Relaxed structures from a DFT study of an extra C atom in amorphous MoN

They can include metastable forms, forms that only their symmetry keeps from distorting, and reference structures, such as a clean host or a free molecule. Many lattices were held, and may come from another functional. Learned potentials proposed many of the starting structures, and made any amorphous part.

A cell of the glass with one added C atom (1 C, 56 Mo and 56 N atoms), relaxed in r2SCAN:
113
Lattice="10.9723 0.0821 -0.1936 0.0798 10.902 0.2271 -0.1949 0.2266 11.0005" pbc="T T T"
N 4.124 0.09 -0.001
N 8.905 8.448 0.077
N 2.01 5.342 0.275
Mo 5.821 9.786 0.398
Mo 8.862 0.892 0.516
Mo 8.281 3.736 0.494
N 1.112 7.669 0.499
Mo 5.767 2.89 0.599
N 0.625 10.171 0.757
Mo 3.051 6.838 1.21
N 4.403 8.432 1.163
N 7.563 10.468 1.182
N 4.092 3.698 1.443
Mo 1.104 0.94 1.52
N 6.68 6.796 1.577
Mo 0.558 6.066 1.667
N 9.611 6.989 2.014
Mo 8.062 8.594 1.969
N 10.124 1.083 2.077
N 0.903 3.054 2.131
Mo 5.398 5.204 2.065
Mo 1.434 8.914 2.094
Mo 3.727 10.248 2.107
N 5.897 1.786 2.297
N 8.858 3.989 2.34
Mo 2.579 4.507 2.423
N 2.873 1.083 2.457
Mo 8.034 5.763 2.647
Mo 5.67 8.125 2.746
N 3.869 6.177 3.042
Mo 6.602 10.806 2.987
N 10.876 9.243 3.157
Mo 7.035 3.202 3.282
Mo 9.889 2.656 3.367
N 0.908 5.55 3.65
N 8.122 9.613 3.713
Mo 4.41 1.421 3.836
N 6.41 5.076 3.848
Mo 10.643 7.297 3.833
N 2.7 9.011 3.75
Mo 9.724 10.738 3.796
Mo 1.719 2.104 3.862
N 3.269 3.428 4.032
Mo 2.364 6.979 4.207
N 8.99 6.213 4.462
N 1.329 0.412 4.832
N 5.884 8.194 4.788
N 5.856 10.936 4.822
N 5.777 2.533 4.921
C 8.5 3.353 4.889
Mo 8.103 7.951 4.888
Mo 5.045 6.254 4.972
Mo 4.267 9.622 5.037
N 0.191 2.731 5.105
Mo 1.644 4.336 5.226
Mo 0.996 9.261 5.204
Mo 7.819 1.558 5.428
N 10.109 8.335 5.512
Mo 7.611 5.247 5.552
N 3.183 5.719 5.683
Mo 10.722 0.911 5.782
Mo 4.24 3.529 5.865
N 9.006 10.896 5.851
Mo 2.697 0.892 6.338
Mo 5.323 0.963 6.339
Mo 9.997 3.789 6.315
N 5.712 4.742 6.325
N 0.192 5.355 6.301
N 2.746 9.479 6.413
N 2.371 2.935 6.68
Mo 2.835 7.488 6.808
Mo 6.06 8.235 6.791
Mo 0.314 7.184 7.115
N 7.117 1.736 7.249
Mo 9.733 9.428 7.238
N 5.245 9.999 7.219
N 8.601 4.888 7.294
N 7.824 8.624 7.684
Mo 5.568 5.954 7.835
Mo 1.266 4.362 7.874
N 10.72 11.089 7.928
N 10.766 2.975 7.997
N 4.46 7.645 7.951
Mo 1.539 9.892 8.078
Mo 7.965 6.585 8.153
N 1.841 6.292 8.291
Mo 3.633 2.568 8.388
N 2.527 0.868 8.479
N 0.199 8.439 8.775
Mo 6.22 1.859 8.873
Mo 4.377 10.725 8.904
Mo 9.76 4.555 8.961
Mo 10.513 1.487 9.366
N 2.344 3.703 9.533
N 2.852 9.284 9.498
Mo 7.831 9.466 9.491
N 5.11 3.359 9.601
N 4.787 6.015 9.699
N 6.331 10.885 9.656
N 8.114 5.407 9.939
Mo 0.635 6.608 9.901
Mo 4.266 8.022 9.952
N 9.143 11.081 10.034
Mo 10.417 9.359 10.21
N 6.231 8.29 10.274
N 9.806 3.235 10.524
Mo 3.753 4.6 10.552
Mo 2.096 10.952 10.586
N 1.204 1.855 10.703
N 7.273 2.242 10.729
Mo 6.476 6.224 10.731
Mo 9.224 6.777 10.903
Mo 0.777 3.778 11.019

A cell of the glass with one added C atom (1 C, 56 Mo and 56 N atoms), relaxed in r2SCAN:
113
Lattice="10.9723 0.0821 -0.1936 0.0798 10.902 0.2271 -0.1949 0.2266 11.0005" pbc="T T T"
N 4.111 0.095 -0.012
N 8.885 8.473 0.065
N 1.984 5.361 0.257
Mo 5.811 9.792 0.39
Mo 8.843 0.914 0.512
Mo 8.304 3.757 0.494
N 1.066 7.693 0.477
Mo 5.764 2.939 0.596
N 0.602 10.19 0.742
Mo 3.008 6.865 1.193
N 4.392 8.439 1.167
N 7.549 10.488 1.18
N 4.074 3.72 1.435
Mo 1.085 0.948 1.517
Mo 0.523 6.09 1.647
N 6.649 6.781 1.553
N 9.592 7.036 1.991
Mo 8.069 8.619 1.97
N 10.107 1.091 2.085
N 0.86 3.053 2.131
Mo 5.348 5.247 2.105
Mo 1.409 8.934 2.081
Mo 3.713 10.27 2.088
N 5.878 1.806 2.282
N 8.844 4.028 2.349
Mo 2.54 4.51 2.393
N 2.85 1.093 2.46
Mo 8.012 5.788 2.659
Mo 5.68 8.134 2.729
N 3.79 6.181 3.023
Mo 6.571 10.819 2.975
N 10.856 9.273 3.144
Mo 9.884 2.679 3.331
Mo 7.054 3.171 3.269
N 0.87 5.558 3.627
N 2.673 9.031 3.737
N 8.093 9.643 3.717
Mo 4.396 1.435 3.83
C 6.363 5.042 3.837
Mo 10.617 7.323 3.814
Mo 9.7 10.752 3.811
Mo 1.696 2.124 3.86
N 3.242 3.447 4.011
Mo 2.312 7.001 4.204
N 8.998 6.221 4.447
N 1.305 0.442 4.84
N 5.851 8.203 4.776
N 5.83 10.94 4.81
N 5.776 2.54 4.918
N 8.506 3.383 4.859
Mo 5.013 6.257 4.939
Mo 8.089 7.958 4.877
Mo 4.241 9.629 5.014
N 0.149 2.754 5.098
Mo 1.619 4.352 5.204
Mo 0.973 9.285 5.194
Mo 7.83 1.606 5.444
Mo 7.573 5.281 5.495
N 10.081 8.359 5.498
N 3.15 5.738 5.665
Mo 10.696 0.938 5.79
Mo 4.227 3.532 5.837
N 8.971 10.929 5.862
Mo 2.692 0.899 6.337
Mo 5.321 0.97 6.331
N 5.668 4.754 6.334
N 0.166 5.361 6.285
Mo 9.974 3.798 6.357
N 2.728 9.498 6.399
N 2.36 2.949 6.66
Mo 2.81 7.507 6.795
Mo 6.046 8.248 6.773
Mo 0.296 7.198 7.09
N 7.103 1.765 7.247
Mo 9.721 9.446 7.233
N 5.241 10.011 7.218
N 8.548 4.862 7.291
N 7.812 8.622 7.669
Mo 1.249 4.372 7.844
Mo 5.556 5.974 7.819
N 4.439 7.659 7.936
N 10.712 11.101 7.93
N 10.782 2.98 8.005
Mo 7.943 6.582 8.138
Mo 1.527 9.901 8.07
N 1.817 6.303 8.275
Mo 3.625 2.577 8.378
N 2.518 0.881 8.473
N 0.177 8.45 8.753
Mo 6.208 1.878 8.876
Mo 9.752 4.562 8.944
Mo 4.365 10.737 8.897
Mo 10.516 1.494 9.371
N 2.341 3.727 9.513
N 2.839 9.293 9.489
Mo 7.812 9.479 9.474
N 5.083 3.366 9.607
N 4.771 6.03 9.682
N 6.316 10.902 9.653
N 8.112 5.422 9.921
Mo 0.607 6.618 9.88
Mo 4.252 8.028 9.95
N 9.124 11.105 10.028
Mo 10.394 9.379 10.186
N 6.213 8.295 10.268
N 9.8 3.241 10.515
Mo 3.728 4.634 10.548
Mo 2.073 10.96 10.573
N 1.213 1.876 10.713
N 7.261 2.272 10.725
Mo 6.467 6.214 10.72
Mo 9.203 6.801 10.882
Mo 0.763 3.796 11.013

A cell of the glass after its guest was taken out (56 Mo and 56 N atoms), relaxed in r2SCAN:
112
Lattice="10.9723 0.0821 -0.1936 0.0798 10.902 0.2271 -0.1949 0.2266 11.0005" pbc="T T T"
N 4.1 0.103 -0.01
N 8.869 8.469 0.078
N 1.998 5.368 0.274
Mo 5.804 9.792 0.378
Mo 8.845 0.899 0.521
Mo 8.297 3.764 0.531
N 1.045 7.676 0.506
Mo 5.768 2.891 0.611
N 0.632 10.182 0.725
Mo 3.017 6.873 1.192
N 4.368 8.454 1.151
N 7.531 10.467 1.178
Mo 1.094 0.953 1.495
N 4.085 3.707 1.489
N 6.662 6.828 1.565
Mo 0.522 6.057 1.661
N 9.552 6.951 2.013
Mo 8.007 8.558 1.966
N 10.124 1.074 2.077
N 0.869 3.056 2.118
Mo 5.441 5.176 2.075
Mo 1.375 8.923 2.091
Mo 3.702 10.251 2.095
N 5.876 1.782 2.292
N 2.857 1.101 2.444
N 8.821 4.07 2.392
Mo 2.526 4.515 2.42
Mo 7.917 5.797 2.756
Mo 5.581 8.076 2.763
N 4.002 6.227 3.026
Mo 6.558 10.771 2.97
N 10.812 9.239 3.138
Mo 7.111 3.111 3.229
Mo 9.851 2.667 3.307
N 0.81 5.546 3.659
N 2.647 9.003 3.722
N 8.052 9.588 3.72
Mo 4.396 1.459 3.827
Mo 10.532 7.277 3.802
Mo 9.645 10.723 3.766
Mo 1.685 2.041 3.857
N 3.155 3.442 4.04
Mo 2.353 6.905 4.056
N 8.906 6.187 4.494
N 1.379 0.363 4.819
N 5.842 8.299 4.815
N 5.831 10.981 4.808
N 5.8 2.591 4.871
N 8.488 3.402 4.901
Mo 5.053 6.382 4.917
Mo 7.997 7.933 4.905
Mo 4.24 9.663 4.994
N 0.147 2.732 5.073
Mo 0.972 9.229 5.18
Mo 1.559 4.357 5.274
Mo 7.834 1.609 5.434
N 10.059 8.334 5.495
N 3.155 5.725 5.613
Mo 10.741 0.889 5.714
Mo 7.647 5.233 5.709
Mo 4.233 3.594 5.776
N 8.981 10.921 5.824
N 5.731 4.837 6.117
Mo 2.708 0.947 6.333
Mo 5.327 1.012 6.321
Mo 10.066 3.811 6.282
N 0.173 5.426 6.336
N 2.727 9.435 6.376
N 2.403 2.99 6.671
Mo 2.875 7.447 6.767
Mo 6.052 8.289 6.828
Mo 0.298 7.266 7.123
N 7.106 1.781 7.239
Mo 9.722 9.464 7.224
N 5.212 10.046 7.204
N 8.563 4.752 7.392
N 7.844 8.62 7.659
Mo 5.532 5.953 7.767
Mo 1.265 4.395 7.896
N 4.456 7.66 7.945
N 10.718 11.13 7.884
N 10.748 3.022 7.992
Mo 1.541 9.915 8.034
Mo 7.953 6.582 8.139
N 1.83 6.339 8.278
Mo 3.655 2.618 8.375
N 2.537 0.917 8.466
N 0.184 8.491 8.768
Mo 6.222 1.887 8.879
Mo 4.367 10.762 8.894
Mo 9.751 4.595 8.999
Mo 10.484 1.526 9.351
N 2.367 3.741 9.533
N 2.836 9.305 9.457
Mo 7.809 9.476 9.479
N 5.122 3.393 9.606
N 6.325 10.907 9.649
N 4.748 6.047 9.666
N 8.085 5.444 9.944
Mo 0.624 6.629 9.888
Mo 4.226 8.035 9.959
N 9.13 11.1 10.027
Mo 10.387 9.373 10.203
N 6.2 8.286 10.251
N 9.808 3.255 10.538
Mo 3.773 4.621 10.591
Mo 2.094 10.982 10.557
N 1.18 1.875 10.672
N 7.282 2.275 10.728
Mo 6.426 6.206 10.742
Mo 9.204 6.802 10.908
Mo 0.795 3.816 11.015

A cell of the glass with one added C atom (1 C, 56 Mo and 56 N atoms), relaxed in r2SCAN:
113
Lattice="10.7448 -0.1602 0.0032 -0.1584 11.0033 0.1257 0.0035 0.1262 10.7966" pbc="T T T"
N 1.961 3.962 0.112
Mo 5.933 5.672 0.394
Mo 0.035 8.605 0.497
N 2.007 0.093 0.601
N 7.739 2.056 0.821
N 10.255 2.502 0.824
N 7.898 5.333 0.844
N 2.018 8.267 0.763
N 5.721 3.737 0.858
Mo 8.545 9.963 0.924
N 4.721 0.264 1.213
Mo 0.21 0.829 1.228
Mo 3.713 3.774 1.212
N 4.131 5.953 1.22
Mo 5.907 9.549 1.429
Mo 5.819 1.875 1.601
N 6.137 7.556 1.763
Mo 3.185 9.733 1.788
Mo 0.847 3.746 1.859
N 9.25 8.339 1.895
N 0.973 5.735 1.968
Mo 2.637 6.79 2.178
N 9.173 0.097 2.346
Mo 2.777 1.29 2.289
Mo 8.948 2.388 2.471
Mo 7.974 4.945 2.744
Mo 10.299 6.762 2.738
N 1.037 0.226 3.009
N 4.205 2.586 3.03
Mo 5.365 6.214 3.12
Mo 7.603 7.852 3.166
N 3.004 8.435 3.243
N 6.998 1.748 3.266
Mo 10.257 9.551 3.411
Mo 7.238 10.729 3.572
N 3.438 10.857 3.705
Mo 3.045 4.02 3.827
Mo 0.454 1.982 3.929
N 1.102 3.87 3.934
N 6.383 4.635 3.913
N 3.416 5.983 4.019
C 8.792 6.326 4.138
Mo 5.225 0.999 4.154
Mo 4.699 9.318 4.265
Mo 10.025 4.508 4.432
N 6.081 7.546 4.54
N 8.469 9.232 4.538
N 9.375 2.453 4.574
N 0.429 6.346 4.567
Mo 7.446 3.056 4.824
Mo 1.954 7.601 4.796
Mo 1.925 0.158 4.904
N 0.873 9.345 5.086
N 6.205 10.48 5.314
Mo 7.235 5.843 5.42
Mo 10.119 7.725 5.368
N 5.705 2.352 5.601
N 3.21 3.572 5.841
N 3.533 0.856 5.914
N 0.988 1.763 5.927
N 3.712 8.317 5.868
Mo 3.495 5.56 6.009
Mo 9.694 1.193 6.354
N 5.375 5.682 6.371
N 10.457 4.348 6.5
Mo 7.744 9.655 6.576
N 8.068 2.532 6.717
Mo 5.592 7.764 6.715
Mo 4.149 10.148 6.735
Mo 6.768 0.934 6.778
N 0.883 7.455 6.825
Mo 1.468 3.59 6.894
Mo 4.451 2.336 7.06
N 8.104 5.387 7.112
N 9.361 8.523 7.202
Mo 0.536 9.537 7.272
Mo 2.259 0.787 7.606
N 8.467 0.214 7.699
Mo 2.824 7.408 7.698
N 5.929 9.848 7.668
N 0.191 0.455 7.832
Mo 0.556 5.763 7.9
Mo 8.067 7.124 7.897
N 2.579 9.643 7.897
Mo 9.158 3.586 7.984
N 4.415 3.928 8.257
Mo 5.218 5.801 8.428
N 5.974 1.551 8.606
N 1.783 2.671 8.606
N 4.666 7.781 8.677
Mo 9.332 9.931 9.049
Mo 10.689 1.703 9.145
Mo 2.733 4.677 9.089
N 7.556 3.552 9.247
N 3.407 0.612 9.282
Mo 6.479 8.738 9.286
N 9.955 5.143 9.422
N 1.942 6.589 9.408
N 0.433 9.245 9.394
N 6.805 6.586 9.479
Mo 7.833 1.548 9.706
Mo 5.611 3.287 9.709
N 8.422 8.368 9.808
Mo 2.314 9.872 9.969
Mo 5.174 0.308 10.073
N 9.574 0.47 10.319
Mo 3.566 7.371 10.309
Mo 2.439 2.057 10.516
Mo 8.977 6.596 10.497
N 6.859 10.424 10.489
Mo 8.903 3.812 10.791
Mo 0.59 6.056 10.84
N 4.271 9.303 10.883

A cell of the glass with one added C atom (1 C, 56 Mo and 56 N atoms), relaxed in r2SCAN:
113
Lattice="10.7448 -0.1602 0.0032 -0.1584 11.0033 0.1257 0.0035 0.1262 10.7966" pbc="T T T"
N 2.027 3.929 0.149
Mo 6.052 5.663 0.419
N 1.416 10.649 0.534
Mo 0.169 8.828 0.639
N 7.678 2.007 0.742
N 1.957 7.882 0.749
N 10.207 2.529 0.787
Mo 8.437 9.913 0.804
N 3.949 0.842 0.881
N 5.744 3.761 0.922
N 8.044 5.336 0.879
Mo 0.117 0.85 1.194
N 4.231 5.933 1.243
Mo 3.733 3.825 1.301
Mo 5.674 9.133 1.329
Mo 5.696 1.84 1.493
N 6.42 7.344 1.717
Mo 0.8 3.768 1.819
Mo 2.893 9.773 1.765
N 9.276 8.414 1.911
N 0.957 5.74 1.993
Mo 2.684 6.678 2.212
N 9.1 0.073 2.264
N 5.884 10.872 2.349
Mo 2.648 1.325 2.369
Mo 8.835 2.319 2.411
Mo 10.314 6.852 2.674
Mo 8.053 4.966 2.828
N 0.978 0.255 2.968
N 4.137 2.555 3.074
Mo 5.439 6.175 3.126
N 2.902 8.4 3.208
N 6.921 1.818 3.254
Mo 7.711 7.752 3.274
Mo 10.231 9.582 3.392
N 3.382 10.796 3.608
Mo 7.323 10.759 3.699
Mo 0.38 2.02 3.918
N 1.07 3.907 3.878
Mo 3.008 4.04 3.865
N 6.422 4.614 3.94
Mo 5.18 0.93 4.07
N 3.441 5.996 4.076
Mo 4.704 9.273 4.099
Mo 9.984 4.452 4.409
N 0.151 6.394 4.54
N 9.327 2.394 4.553
N 6.131 7.505 4.552
N 8.482 9.169 4.59
Mo 7.446 3.056 4.805
Mo 1.851 7.527 4.779
Mo 1.854 0.204 4.86
N 0.909 9.309 5.061
N 6.147 10.427 5.34
Mo 7.26 5.856 5.436
Mo 10.004 7.866 5.381
N 5.702 2.268 5.539
N 3.742 8.388 5.723
N 3.499 0.88 5.81
N 3.299 3.545 5.84
N 0.944 1.808 5.921
Mo 3.524 5.55 6.036
Mo 9.637 1.101 6.318
N 5.433 5.658 6.373
N 10.527 4.316 6.49
Mo 7.679 9.629 6.638
Mo 4.157 10.176 6.617
N 8.049 2.481 6.696
Mo 5.528 7.734 6.704
Mo 6.735 0.891 6.782
N 0.853 7.448 6.789
Mo 1.548 3.59 6.885
Mo 4.468 2.292 7.017
N 8.286 5.469 6.99
Mo 0.551 9.565 7.142
N 9.378 8.585 7.259
Mo 2.221 0.807 7.5
Mo 2.764 7.395 7.629
N 2.572 9.661 7.746
N 5.848 9.779 7.684
N 8.429 0.151 7.77
N 0.145 0.406 7.772
Mo 9.198 3.531 7.911
Mo 0.626 5.754 7.85
Mo 8.121 7.165 7.908
N 4.494 3.855 8.263
Mo 5.259 5.741 8.447
N 5.966 1.476 8.625
N 1.722 2.649 8.629
N 4.6 7.677 8.661
Mo 10.672 1.675 9.082
N 7.583 3.563 9.129
Mo 2.785 4.603 9.084
N 3.415 0.723 9.158
Mo 9.403 9.885 9.163
Mo 6.39 8.616 9.25
N 10.062 5.134 9.425
N 2.092 6.518 9.361
N 6.883 6.494 9.439
N 0.442 9.262 9.352
Mo 7.82 1.566 9.629
Mo 5.7 3.3 9.751
Mo 2.373 10.002 9.784
N 8.36 8.374 9.882
Mo 5.136 0.347 10.158
N 9.533 0.497 10.314
Mo 3.637 7.351 10.418
Mo 2.55 2.024 10.524
Mo 9.093 6.612 10.498
N 6.697 10.285 10.528
Mo 8.909 3.84 10.703
Mo 0.695 6.138 10.849
C 4.072 9.41 10.851

A cell of the glass after its guest was taken out (56 Mo and 56 N atoms), relaxed in r2SCAN:
112
Lattice="10.7086 -0.1 0.0716 -0.1026 10.9408 0.0457 0.0728 0.0452 10.838" pbc="T T T"
Mo 0.013 10.444 0.358
N 1.686 2.507 0.466
Mo 2.914 4.101 0.479
Mo 10.351 4.826 0.606
N 2.057 10.757 0.722
Mo 1.843 6.874 0.81
Mo 7.785 2.755 0.957
N 3.605 8.069 0.967
N 6.283 1.312 1.144
Mo 10.464 2.071 1.099
Mo 7.88 10.87 1.163
N 6.183 6.471 1.406
N 8.45 4.773 1.518
N 6.132 9.596 1.597
Mo 7.576 8.104 1.731
N 4.007 2.815 1.764
N 3.116 5.623 1.917
Mo 2.503 1.374 2.024
N 0.37 3.923 2.057
N 0.336 6.398 2.093
Mo 10.182 8.074 2.06
N 8.835 1.498 2.296
Mo 2.649 9.326 2.374
Mo 4.572 6.868 2.559
N 0.601 9.674 2.56
N 3.97 0.034 2.681
N 8.659 9.662 2.691
N 6.642 3.345 2.756
Mo 6.914 5.298 2.962
Mo 5.263 1.777 3.069
N 8.494 6.869 3.082
Mo 10.284 0.193 3.154
Mo 9.668 5.048 3.188
Mo 3.811 4.193 3.334
Mo 5.383 9.913 3.54
Mo 2.098 6.692 3.614
N 1.437 0.961 3.74
Mo 0.936 2.991 3.689
Mo 7.885 2.258 3.938
N 6.707 0.548 4.029
N 9.623 3.303 4.197
N 2.036 4.604 4.332
N 3.952 6.509 4.483
Mo 1.077 8.974 4.523
Mo 7.999 9.888 4.647
Mo 3.139 0.191 4.695
N 4.994 3.096 4.835
N 6.347 8.472 4.825
N 9.231 0.671 4.931
N 7.074 5.35 5.011
Mo 4.102 8.419 5.019
N 9.709 5.837 5.057
Mo 8.119 7.325 5.132
N 9.693 8.712 5.062
Mo 5.162 5.177 5.425
Mo 3.063 3.191 5.562
Mo 0.369 0.786 5.672
Mo 5.807 1.282 5.745
Mo 8.534 4.084 5.663
Mo 0.708 5.402 5.654
N 1.394 7.252 5.657
N 1.145 2.553 5.797
N 7.431 2.414 5.963
N 1.567 10.263 6.064
N 3.857 1.228 6.42
Mo 6.166 9.358 6.683
Mo 8.37 0.606 6.888
N 3.997 9.161 6.914
N 3.888 4.464 6.964
N 5.422 6.643 7.006
N 8.467 6.93 7.05
Mo 9.166 8.982 6.999
Mo 2.025 8.487 7.141
N 6.513 0.269 7.549
Mo 0.379 3.389 7.457
N 10.208 1.304 7.616
N 9.087 3.778 7.651
N 0.464 5.523 7.684
Mo 4.392 10.886 8.008
Mo 4.078 2.639 8.117
N 0.082 8.666 8.059
Mo 0.494 10.672 8.145
N 6.064 3.033 8.2
Mo 5.508 5.086 8.268
Mo 9.158 5.645 8.295
N 2.663 6.741 8.257
Mo 7.027 7.59 8.293
Mo 2.31 4.74 8.382
Mo 4.32 7.764 8.414
N 1.933 2.603 8.502
N 2.346 10.556 8.712
Mo 7.657 3.394 9.099
Mo 0.872 7.089 9.184
Mo 7.275 10.274 9.23
Mo 9.533 1.318 9.534
N 4.082 4.221 9.577
N 5.689 6.592 9.575
N 4.515 1.226 9.661
N 4.416 9.391 9.651
Mo 2.494 1.342 9.907
N 9.459 6.284 10.164
N 1.465 5.235 10.293
N 8.94 10.408 10.311
N 9.479 3.169 10.432
Mo 2.503 9.173 10.376
Mo 9.051 8.319 10.494
Mo 7.42 5.971 10.642
Mo 5.544 10.761 10.742
Mo 5.105 2.84 10.813
N 6.633 4.101 10.781
Mo 5.611 8.133 10.901
N 0.447 8.39 10.863

A cell of the glass after its guest was taken out (56 Mo and 56 N atoms), relaxed in r2SCAN:
112
Lattice="10.7086 -0.1 0.0716 -0.1026 10.9408 0.0457 0.0728 0.0452 10.838" pbc="T T T"
N 6.419 4.02 0.09
Mo 4.926 2.816 0.175
N 1.756 2.447 0.445
Mo 2.849 4.141 0.557
Mo 10.29 4.89 0.602
N 2.022 10.642 0.678
Mo 8.662 -0.061 0.844
Mo 1.821 6.909 0.861
Mo 10.519 2.106 0.977
N 3.628 8.047 1.027
Mo 7.718 2.67 1.067
N 6.038 1.423 1.244
N 6.234 6.521 1.421
N 8.403 4.702 1.532
N 5.886 9.615 1.469
Mo 7.521 8.262 1.78
Mo 2.467 1.257 1.994
N 3.867 2.857 1.962
N 0.398 3.936 2.008
N 3.092 5.649 1.962
Mo 10.112 8.122 1.964
N 8.932 1.486 2.228
N 0.369 6.504 2.226
Mo 2.673 9.34 2.407
Mo 4.638 6.881 2.555
N 8.741 9.71 2.612
N 0.642 9.568 2.673
N 3.989 0.038 2.798
N 6.695 3.354 2.828
Mo 6.947 5.321 2.973
N 8.494 6.891 3.018
Mo 10.367 0.18 3.088
Mo 5.313 1.805 3.143
Mo 9.695 5.064 3.134
Mo 5.46 9.739 3.432
Mo 3.793 4.323 3.457
Mo 0.948 2.983 3.649
N 1.466 0.954 3.724
Mo 2.142 6.696 3.67
Mo 7.908 2.096 3.945
N 6.636 0.409 4.027
N 9.611 3.291 4.145
N 1.967 4.618 4.351
N 4.035 6.403 4.481
Mo 1.091 8.964 4.566
Mo 8.007 9.788 4.624
Mo 3.135 0.245 4.722
N 9.286 0.584 4.805
N 4.983 3.127 4.908
N 6.316 8.464 4.914
N 7.103 5.225 5.022
N 9.729 5.816 5.027
Mo 4.108 8.33 5.042
N 9.694 8.657 5.018
Mo 8.114 7.241 5.082
Mo 5.221 5.14 5.499
Mo 0.393 0.773 5.617
Mo 3.035 3.205 5.614
Mo 5.794 1.312 5.732
N 1.107 2.564 5.744
Mo 8.594 4.008 5.669
Mo 0.704 5.476 5.683
N 1.471 7.277 5.72
N 7.463 2.376 5.974
N 1.581 10.27 6.065
N 3.843 1.244 6.44
Mo 8.265 0.504 6.685
Mo 6.216 9.313 6.754
N 4.124 9.171 6.935
N 3.878 4.435 7.029
N 8.409 6.735 7.003
Mo 9.182 8.744 7.006
N 5.449 6.589 7.056
Mo 2.127 8.575 7.233
Mo 0.417 3.357 7.439
N 10.192 1.19 7.467
N 6.466 0.2 7.594
N 9.106 3.602 7.7
N 0.461 5.491 7.707
N 0.161 8.447 7.895
Mo 4.458 0.021 8.037
Mo 0.235 10.509 8.125
Mo 4.102 2.617 8.183
N 6.059 3.107 8.163
Mo 5.474 5.065 8.345
Mo 9.129 5.51 8.304
N 2.695 6.773 8.312
Mo 7.06 7.507 8.271
Mo 2.316 4.749 8.397
N 1.967 2.593 8.512
Mo 4.393 7.794 8.489
N 2.173 10.429 8.757
Mo 7.887 10.28 9.071
Mo 7.574 3.521 9.218
Mo 0.853 7.033 9.242
Mo 9.541 1.575 9.267
N 4.002 4.223 9.646
N 5.689 6.578 9.641
N 4.541 9.547 9.716
N 4.593 1.235 9.757
Mo 2.523 1.239 9.853
N 9.466 6.267 10.112
N 7.721 1.144 10.177
N 1.476 5.268 10.339
Mo 8.968 8.284 10.348
Mo 2.586 9.061 10.325
N 9.397 3.242 10.5
Mo 7.393 5.924 10.658
Mo 0.111 10.502 10.698
Mo 5.928 10.862 10.71
N 0.39 8.412 10.814
Mo 5.617 8.21 10.87

A cell of the glass with one added C atom (1 C, 56 Mo and 56 N atoms), relaxed in r2SCAN:
113
Lattice="10.7086 -0.1 0.0716 -0.1026 10.9408 0.0457 0.0728 0.0452 10.838" pbc="T T T"
N 6.38 4.027 0.097
Mo 0.179 10.409 0.058
Mo 4.912 2.813 0.194
N 1.765 2.418 0.482
Mo 2.854 4.131 0.567
Mo 10.311 4.81 0.596
Mo 8.573 -0.034 0.726
N 2.171 10.635 0.687
Mo 1.9 6.857 0.822
Mo 10.499 2.082 0.899
N 3.665 8.041 1.026
Mo 7.655 2.664 1.063
N 6.009 1.409 1.302
N 8.4 4.678 1.536
N 6.284 6.575 1.505
Mo 7.686 8.219 1.639
N 6.003 9.509 1.598
Mo 2.46 1.227 2.03
N 3.837 2.841 1.986
N 0.4 3.879 1.997
N 3.169 5.658 1.957
Mo 10.356 8.113 2.045
N 0.426 6.386 2.12
N 8.924 1.491 2.156
Mo 2.73 9.315 2.424
N 8.772 9.706 2.554
Mo 4.637 6.899 2.653
N 0.715 9.656 2.727
N 4.001 0.056 2.817
N 6.621 3.357 2.814
N 8.681 6.966 2.943
Mo 6.928 5.264 2.982
Mo 10.295 0.184 3.05
Mo 9.706 5.079 3.12
Mo 5.289 1.801 3.18
Mo 3.837 4.329 3.454
Mo 2.107 6.66 3.61
N 1.402 1.004 3.721
Mo 0.917 3.025 3.688
Mo 5.349 9.741 3.687
Mo 7.893 2.09 3.928
N 6.646 0.405 4.05
N 9.581 3.311 4.126
N 2.013 4.618 4.34
N 6.609 8.307 4.471
N 4.019 6.484 4.551
Mo 1.095 9.042 4.618
Mo 8.103 9.819 4.609
Mo 3.108 0.303 4.729
N 9.296 0.675 4.758
N 4.979 3.155 4.917
N 7.136 5.306 5
N 9.785 5.832 5.02
Mo 8.25 7.263 5.08
Mo 3.664 8.373 5.123
N 9.768 8.682 5.086
Mo 5.225 5.188 5.486
Mo 0.365 0.811 5.633
Mo 3.045 3.233 5.63
Mo 5.78 1.357 5.71
Mo 8.594 4.044 5.669
Mo 0.745 5.452 5.691
N 1.512 7.308 5.696
N 1.122 2.583 5.79
N 7.455 2.429 5.97
N 1.551 10.325 6.135
Mo 6.135 9.011 6.399
N 3.844 1.24 6.457
Mo 8.17 0.518 6.587
N 4.119 9.172 6.947
N 3.893 4.489 7.031
N 5.509 6.721 7.028
N 8.446 6.775 7.039
Mo 9.127 8.788 7.046
N 6.383 -0.027 7.29
Mo 2.1 8.595 7.321
N 10.104 1.212 7.438
Mo 0.372 3.376 7.456
N 9.07 3.661 7.689
N 0.446 5.514 7.707
N 0.13 8.541 7.938
Mo 4.394 0.035 8.109
Mo 0.373 10.61 8.112
Mo 4.091 2.603 8.176
N 6.017 3.103 8.162
Mo 5.499 5.088 8.313
Mo 2.309 4.747 8.399
Mo 9.087 5.535 8.37
N 2.719 6.792 8.377
Mo 7.096 7.471 8.365
N 1.936 2.617 8.545
Mo 4.423 7.809 8.487
N 2.313 10.411 8.687
Mo 7.406 10.15 8.963
Mo 9.38 1.475 9.228
Mo 7.541 3.487 9.235
Mo 0.851 7.033 9.21
N 3.996 4.205 9.649
C 9.368 10.26 9.572
N 5.677 6.551 9.668
Mo 2.48 1.22 9.834
N 4.566 1.252 9.789
N 4.538 9.523 9.771
N 7.552 1.263 10.165
N 9.454 6.259 10.208
N 1.458 5.238 10.323
Mo 2.605 9.04 10.331
N 9.393 3.179 10.422
Mo 9.044 8.286 10.383
Mo 7.395 5.887 10.673
Mo 5.844 10.84 10.828
Mo 5.672 8.184 10.902
N 0.455 8.351 10.856
